| Formula | Symmetry | Method | Result |
|---|---|---|---|
| CuY2KS4 | Cmcm | HSE06 | theoretical lowest direct bandgap 2.08 eV; theoretical electronic band gap Eg with SOC included 1.94 eV |
| V3Ca5O13 | P-1 | r2SCAN+U | theoretical lowest direct bandgap 2.60 eV |